Computed values

r²SCAN gives AgAlS2 in P3m1 (biaxially strained by +1% in the (10-10) plane, cell otherwise fixed) (remark: without LO-TO splitting) a highest optical phonon frequency at Γ of 436 cm⁻¹. GGA-PBEsol gives AcAg2BS4 in I222 (-3.6% strain along the [100] axis, no transverse cell relaxation) a theoretical smallest valence-to-conduction band gap at the same k-point of 0.386 eV. HSE06 gives Cs2LiYI6 in Fm-3m (remark: without LO-TO splitting) a highest optical phonon frequency at Γ of 182 cm⁻¹. PET-MAD-S 1.6 (machine-learned potential) gives V2Ru5Ir in Amm2 a bulk modulus B_0 of 234 GPa.